Simulation summary

harmonic transition-state theory on optB88-vdW//rev-vdW-DF2 run on MoO2I2* + B* → MoO2I* + BI* on Mo(321) (remark: the same calculation in rev-vdW-DF2 missed its lab check on barriers; only an estimate, as no saddle converged) finished: log10 of the forward rate coefficient in s⁻¹ per surface site at 200 °C, for unit coverages of the reactants = -0.7, log10 of the forward rate coefficient in s⁻¹ per surface site at 300 °C, for unit coverages of the reactants = 1.8, log10 of the forward rate coefficient in s⁻¹ per surface site at 400 °C, for unit coverages of the reactants = 3.5
r²SCAN+rVV10 run on NiAl(110) with 1.1 Br per nm² on its terrace, etch step *NiBr + *Br → NiBr2(g) (the Ni is an adatom, and takes Br from the terrace), 0.92 nm² cell (remark: not checked against measurements; the open-shell product is less sure) finished: overall energy barrier, desorption included (largest energy rise from any state to any later state) = 2.76 eV
rev-vdW-DF2//r²SCAN+rVV10 run on a-HfF4, reaction Hf* + 4 F* + SiBr4(g) → Hf vacancy + HfF3Br(g) + SiFBr3(g) at a top Hf atom (originally bonded to 6 F), A = 1.39 nm² per surface cell (remark: r2SCAN+rVV10 missed its lab check on which materials etch; one site of one small amorphous model) finished: overall reaction energy, normalized per atom removed = 1.96 eV
ωB97M(2)//PBE0-D3(BJ) run on gas-phase reaction AlCl2(dmp) → AlCl2 + dmp, dmp: 3-dimethylaminopropyl (remark: not checked against measurements) finished: DH_298 (bond dissociation enthalpy) = 474.3 kJ/mol
ωB97M-V/SMD//B3LYP-D4 run on first intermediate in the aqueous cleavage of the Ge-O bond of Ge(OH)3-OSi(OH)3 (a cluster model of SiGe's oxide) by H3PO4, 3 further explicit waters, etchant at 1 mol/L, associative path; at this point: adduct finished: Wiberg bond index (WBI) for the Ge-O bond to the departing group = 0.68, net atomic charge of the germanium centre from intrinsic atomic orbitals = 1.75 e, IAO charge on the leaving O = -0.99 e
B2GP-PLYP-D3(BJ)//ωB97X-D3(BJ) run on gaseous HfI(NMe2)2, name: bis(dimethylamido)iodohafnium (remark: not checked against measurements; probably a little low, as the bonds to iodine come out too short) finished: EA_v = 0.46 eV, E(neutral) − E(anion) at the anion's equilibrium geometry = 0.67 eV
scalar-relativistic PBE0 run on an isolated pair of neutral Al and Au atoms, lowest electronic state found, spin-unrestricted (remark: unlike r2SCAN's) finished: number of excess majority-spin electrons at a distance of 0.6 Å = 0.00, number of excess majority-spin electrons at a distance of 1.2 Å = 0.00
PW6B95-D3(BJ)//ωB97X-D3(BJ) run on the reactant complex of the gas-phase ligand exchange IrF6 + TiCl4 → IrClF5 + TiCl3F, quartet (remark: not checked against measurements; strong spin-orbit coupling is left out) finished: enthalpy at 298 K with respect to the infinitely separated reactants = -37.3 kJ/mol